According to r²SCAN, hexagonal Cr3NaSe3 (P6_3/m, no. 176) has a mean Bader charge (Na) of 0.88 e, a mean Bader charge (Cr) of 0.80 e and a mean Bader charge (Se) of -1.09 e.

According to r²SCAN+rVV10, Ag3TcI2Cl6 (C2/m) has a mean Bader charge (Ag) of 0.56 e, a mean Bader charge (Tc) of 1.69 e, a mean Bader charge (I) of -0.18 e and a mean Bader charge (Cl) of -0.50 e.